Calculated properties

When the (010) surface of CdZn2Te3 (space group Imm2) is calculated with r2SCAN+rVV10, the surface formation energy is 0.42 J m-2.

When HfTaC2 (space group R-3m) is calculated with DFT (r2SCAN), the K0 is 292 GPa.

We ran hybrid DFT (HSE06) on Be2PbSiP4 (space group I-4) and found that its calculated energy band gap is 0.62 eV.

We ran DFT (r2SCAN) on BiNi7S16 (space group R-3) and found that its maximum magnetic moment on an individual atom is 1.37 Bohr magnetons, its saturation magnetisation μ_0M_s is 0.06 T and its energy advantage of parallel spin alignment over the best alternative arrangement is -91 meV per magnetic atom.

When inverse spinel dizinc stannate (space group Imma) (temperature: 300, carriers: electrons, doping: 19) is calculated with DFT (r2SCAN), the P-wave modulus M as provided to AMSET is 250 GPa.

When Ti2NbC3 (space group Pnma) is calculated with DFT (r2SCAN), the crystal density is 5.90 g cm⁻³, the energy relative to the most stable decomposition products is -2 meV per atom, the E_coh is 7.34 eV per atom and the total density of states (TDOS) at EF is 0.25 per eV per atom.

When La3In5O12 (space group Ia-3d) is calculated with HSE06+D3, the net magnetic moment μ is 0.00 μB per atom.

When Ag2ZnSiTe4 (space group I-4) is calculated with hybrid DFT (HSE06), the calculated energy band gap is 1.52 eV.

We ran DFT (r2SCAN) on CaMn2O4 (space group Pbcm) and found that its calculated energy band gap is 1.98 eV.

When Ba8Ta7WO16N8 (space group P4mm) is calculated with DFT (r2SCAN), the modulus of rigidity (G) is 90 GPa and the Young's modulus is 220 GPa.

We ran DFT (r2SCAN) on the (111) surface of antiperovskite Fe3RhN and found that its workfunction is 5.18 eV.

We ran r2SCAN+rVV10 on Ca2Mg(CO3)3 (space group P31c) and found that its crystal density is 2.84 g cm⁻³, its energy relative to the most stable decomposition products is 14 meV per atom and its E_coh is 6.06 eV per atom.

When beta-LiRhO2 is calculated with r2SCAN+rVV10, the crystal density is 6.26 g cm⁻³, the energy relative to the most stable decomposition products is 10 meV per atom and the E_coh is 4.73 eV per atom.

When Pd18Ge9F (space group P3) (no spin) is calculated with DFT (r2SCAN), the calculated energy band gap is 0.00 eV.

When BiGe4Te5 (space group Immm) is calculated with r2SCAN+rVV10, the cell volume per atom is 27.5 Å³/atom.

When Ca16Cr15SeO48 (space group P-1) is calculated with r2SCAN+U, the modulus of rigidity (G) is 98 GPa and the Young's modulus is 251 GPa.